Calculated properties

MnCoNi2Be2 (space group P4mm)
functional: DFT (r2SCAN)
largest atomic moment: 3.58 μB
magnetisation: 0.16 T
size of the spin polarisation at Fermi level: 51 %
lead of parallel spins over the best other order: -97 meV per magnetic atom

Co6InN3 (space group Pmmm)
functional: DFT (r2SCAN)
largest atomic moment: 1.53 μB
magnetisation: 0.24 T
size of the spin polarisation at Fermi level: 9 %
lead of parallel spins over the best other order: -22 meV per magnetic atom